Simulation summary

Calculations on the Al_Zr–N_O pair in monoclinic ZrO2 in P21/c (charge +3, spin 1/2, on the O site with 3 Zr at a mean 2.09 Å, about C1 symmetry, nucleus: Zr with 6 O at 2.01 to 2.28 Å and 1 N at 2.86 Å, 2.86 Å from the atom with the most spin) with HSE06 (remark: the isotropic part lacks core polarization) yield a b(⁹¹Zr) (axial hf coupling, A∥ = a + 2b) of -1.93 MHz.